formula, symmetry, case, functional, remark, metastable acceptor ionization energy (0/-1) [eV], metastable (0/-1) charge transition level below the CBM [eV]
rhombohedral LaAlO3, R-3c, vacancy of Al next to interstitial H, HSE06, the host may rearrange around v_Al–H_i(0); a level of v_Al–H_i may be missing, 1.16, 4.31